## Rb2TeSe2 (Cmc2_1, orthorhombic)
GGA-PBEsol results
mean electron effective mass: 0.57 m_e